compound; symmetry; system; functional; remark; result
WSe2 (tungsten selenide); -; Se recoil, 2H polytype, 3 W bonds, 150-atom cell, 0 K, lattice relaxed with r2SCAN+rVV10, recoil direction [-0.11 -0.89 1 -0.55], 104° from a bond, straight path passing 1.2 Å from the Se atom 4.9 Å ahead; r²SCAN molecular dynamics; -; "greatest kinetic energy of any other atom (after a recoil of 6.91 eV) 2.0 eV; greatest kinetic energy of any other atom (after a recoil of 8.29 eV) 2.8 eV; greatest kinetic energy of any other atom (after a recoil of 9.95 eV) 2.7 eV; greatest kinetic energy of any other atom (after a recoil of 10.9 eV) 2.5 eV"
AlF3; -; recoiling F atom, α-AlF3 structure, bonded to 2 Al, 176-atom cell at 0 K, kicked along [0.76 0.24 -1 0.91], 28° from pointing at a bonded neighbour, on a line that passes 0.7 Å from the F atom 5.0 Å ahead; r²SCAN molecular dynamics; -; "greatest kinetic energy of any other atom (after a recoil of 35.7 eV) 9.1 eV; greatest kinetic energy of any other atom (after a recoil of 42.8 eV) 11.9 eV; greatest kinetic energy of any other atom (after a recoil of 46.9 eV) 13.3 eV; greatest kinetic energy of any other atom (after a recoil of 51.4 eV) 15.0 eV"
MoS2; -; recoiling S atom, 2H polytype, bonded to 3 Mo, 150-atom cell at 0 K, at r2SCAN+rVV10's lattice, kicked along [-1 0.24 0.76 0.03], 38° from pointing at a bonded neighbour, on a line that passes 0.9 Å from the S atom 3.0 Å ahead; r²SCAN molecular dynamics; -; "greatest kinetic energy of any other atom (after a recoil of 6.91 eV) 1.1 eV; greatest kinetic energy of any other atom (after a recoil of 9.95 eV) 1.4 eV; greatest kinetic energy of any other atom (after a recoil of 11.9 eV) 1.6 eV; greatest kinetic energy of any other atom (after a recoil of 14.3 eV) 1.9 eV; greatest kinetic energy of any other atom (after a recoil of 17.2 eV) 2.1 eV; greatest kinetic energy of any other atom (after a recoil of 18.8 eV) 2.2 eV"
Sb2Te3; -; recoiling Te atom, tetradymite structure, bonded to 6 Sb, 140-atom cell at 0 K, at r2SCAN+rVV10's lattice, kicked about 3° off the line of one of its bonds, towards that neighbour, 3° from pointing at a bonded neighbour, 132° from the c axis, on a line that passes 0.2 Å from the Sb atom 3.2 Å ahead; r²SCAN molecular dynamics; -; "greatest kinetic energy of any other atom (after a recoil of 6.91 eV) 3.4 eV; greatest kinetic energy of any other atom (after a recoil of 8.29 eV) 4.4 eV; greatest kinetic energy of any other atom (after a recoil of 9.09 eV) 5.1 eV; greatest kinetic energy of any other atom (after a recoil of 9.95 eV) 5.8 eV"
GaN (gallium nitride); P63mc, hexagonal; N recoil, hexagonal wurtzite lattice, struck atom bound to 4 gallium atoms, cell of 192 atoms at 0 K, knocked in the [-1 0.57 0.43 0.55] direction, 33° from heading straight for a bonded atom, initial line of flight missing the gallium atom 1.6 Å ahead by 1.1 Å; r²SCAN molecular dynamics; -; "greatest kinetic energy of any other atom (after a recoil of 11.9 eV) 1.7 eV; greatest kinetic energy of any other atom (after a recoil of 14.3 eV) 1.9 eV; greatest kinetic energy of any other atom (after a recoil of 15.7 eV) 2.1 eV; greatest kinetic energy of any other atom (after a recoil of 17.2 eV) 2.2 eV"
N2OSi2; -; O recoil, sinoite structure, axes c < b < a, PKA bonded to 2 Si, 200-atom supercell, 0 K, recoil about 3° off the line of one of its bonds, towards that neighbour, 3° from the nearest bond direction, 84° from the c axis, impact parameter 0.1 Å to the Si atom 1.6 Å ahead; r²SCAN molecular dynamics; -; "greatest kinetic energy of any other atom (after a recoil of 35.7 eV) 26.1 eV; greatest kinetic energy of any other atom (after a recoil of 42.8 eV) 31.9 eV"
GaP (gallium phosphide); F-43m, cubic; Ga recoil, struck atom coordinated to 4 P, 144 atoms per cell, 0 K, momentum transfer along [0.34 0.92 -1], 49° off the direction to a bonded atom, Ga lying 3.7 Å downrange at a lateral offset of 1.0 Å; r²SCAN molecular dynamics; -; "greatest kinetic energy of any other atom (after a recoil of 6.91 eV) 1.5 eV; greatest kinetic energy of any other atom (after a recoil of 8.29 eV) 1.9 eV; greatest kinetic energy of any other atom (after a recoil of 9.95 eV) 2.3 eV; greatest kinetic energy of any other atom (after a recoil of 10.9 eV) 2.7 eV; greatest kinetic energy of any other atom (after a recoil of 11.9 eV) 0.9 eV"
BN; -; N recoil, hexagonal BN structure, bonded to 3 B, 192-atom cell at 0 K, at r2SCAN+rVV10's lattice, kicked about 3° off [10-10], 57° from pointing at a bonded neighbour, on a line that passes 0.1 Å from the B atom 2.9 Å ahead; r²SCAN molecular dynamics; -; "greatest kinetic energy of any other atom (after a recoil of 32.6 eV) 2.5 eV; greatest kinetic energy of any other atom (after a recoil of 35.7 eV) 3.5 eV"
GaSb (gallium antimonide); F-43m, cubic; Sb recoil, 144-atom simulation box at 0 K, 4 bonded Ga neighbours, knock-on along [0.32 -0.48 1] at 26° to the direction towards one of them, Ga atom 2.4 Å forward along the recoil axis and 1.2 Å off it; r²SCAN molecular dynamics; -; "greatest kinetic energy of any other atom (after a recoil of 6.91 eV) 2.8 eV; greatest kinetic energy of any other atom (after a recoil of 8.29 eV) 3.4 eV; greatest kinetic energy of any other atom (after a recoil of 9.95 eV) 4.1 eV; greatest kinetic energy of any other atom (after a recoil of 10.9 eV) 4.5 eV; greatest kinetic energy of any other atom (after a recoil of 11.9 eV) 4.9 eV"
InGaZnO4; -; recoiling O atom, layered, Ga/Zn-ordered structure, axes b < a < c, bonded to 1 Ga and 3 In, 182-atom cell at 0 K, kicked along [-0.93 1 -0.13], 51° from pointing at a bonded neighbour, on a line that passes 0.7 Å from the O atom 3.3 Å ahead; r²SCAN molecular dynamics; may be off, as a trajectory didn't conserve energy well; greatest kinetic energy of any other atom (after a recoil of 20.6 eV) 3.1 eV